Calculated properties

the reaction CH3N(CH3)CHC(CH2)O* → CH3N(CH2)CHC(CH2)O* + H* on Ni-terminated δ-Ni2Si(100) (axes b < a < c) was studied in optB88-vdW//rev-vdW-DF2 (remark: not checked against measurements), where its reaction energy (each species adsorbed separately) equals 0.41 eV.

detachment of the CCH2CH2CHCHCH2CH2CH ring from Ir(cyclo[CCH2CH2CHCHCH2CH2CH])* on Ir(211), with both the ring and Ir remaining adsorbed was studied in rev-vdW-DF2 (remark: this method puts whole depositions too far uphill), where its reaction energy (each species adsorbed separately) equals 0.36 eV.

the HfSi(210) surface reaction HfI3* → HfI2* + I* (Si-terminated slab, cell edges b < c < a) was studied in optB88-vdW//rev-vdW-DF2 (remark: this method puts whole depositions too far uphill), where its reaction energy (each species adsorbed separately) equals 0.53 eV.

Within rev-vdW-DF2//r²SCAN+rVV10, the reaction aniline → NHPh* + H* (by N-H scission) on pristine (110) surface of RuO2 (1.18 nm² supercell) (remark: not checked against measurements; its electronic state is in doubt; r2SCAN+rVV10's magnetism here may be an artefact) is found to have a reaction energy (from the separated reactants to the adsorbed products) of -2.21 eV.

Within optB88-vdW//rev-vdW-DF2, the dissociation of adsorbed CH2NH2 into adsorbed CHNH2 and H on Ru(10-15) (remark: not checked against measurements) is found to have a reaction energy (each species adsorbed separately) of 0.06 eV.

the reaction MoCp(CO)2(NO)* → Mo(cyclo[CCHCHCHCH])(CO)2(NO)* + H* on Mo(111) was studied in r²SCAN+rVV10//rev-vdW-DF2 (remark: this method puts whole depositions too far uphill), where its reaction energy (each species adsorbed separately) equals 0.39 eV.

Within r²SCAN+rVV10//rev-vdW-DF2, the reaction CN* → C* + N* on Ru/Si-terminated CsCl-type RuSi(110) (remark: not checked against measurements) is found to have a reaction energy (each species adsorbed separately) of 0.19 eV.

The reaction Cl* + SiHCl3 → H* + SiCl4 on Si0.5Ge0.5(100)-(2×1), with one Cl on each dimer atom (1.22 nm² cell) was studied in r²SCAN+rVV10 (remark: not checked against measurements; one random arrangement of the alloy), where its reaction energy (from the separated reactants to the adsorbed products) equals -0.54 eV, its reaction energy (from the separated reactants to the separated products) equals -0.21 eV and its desorption energy of the gaseous product equals 0.33 eV.